DFT-PBEsol run on GeSi₄C₄Sn (space group P3m1) finished: mean density of states in a window of roughly ±0.2 eV centred on E_F = 0.136 states/eV per atom
DFT-HSE06 run on NiAuBi2 (space group P-3m1) finished: mean density of states in a window of roughly ±0.2 eV centred on E_F = 0.342 states/eV per atom
TM run on Ni₂GaSb (space group P-6m2) finished: mean density of states in a window of roughly ±0.2 eV centred on E_F = 0.513 states/eV per atom, ⟨v_F⟩ = 6.540 10⁵ m/s
AM05 run on Zr2WN3 (space group Immm) finished: mean density of states in a window of roughly ±0.2 eV centred on E_F = 0.391 states/eV per atom